DD-PBE0 gives vacant O site in amorphous InGaZnO4 (270 K/ps quench) (N = 168 atoms, sample 3) (remark: a learned potential made the glass; not checked against measurements) an Ec − E(+2/0), lowest-energy site for each charge state of 0.56 eV.
r2SCAN+rVV10 gives MgO in the rock-salt structure with Be occupying 2 of the 16 Mg sites in the cell (pseudomorphic (001) film on NbN, one SQS supercell, P1 symmetry) (remark: not checked against measurements) an E(strained) − E(stress-free) of 80.4 meV per formula unit, an avg. in-plane stress (tensile +, compressive −) of 10.4 GPa and an imposed biaxial strain (positive values are tensile) of 5.67 %.
PBE0-D3(BJ)//ωB97X-D3(BJ) gives the splitting of a free SiF3(OH) molecule into neutral SiF2(OH) and F fragments (remark: not checked against measurements) a BDE at 0 K of 6.76 eV.
r2SCAN+rVV10 predicts that W(NtBu)2(NMe2)2 adsorbed on Si(111), with one CH3 on each top Si atom (intact molecule, surface coverage 0.65 nm^-2) has a shortest adsorbate-surface H···H contact (non-bonded) of 2.28 angstrom.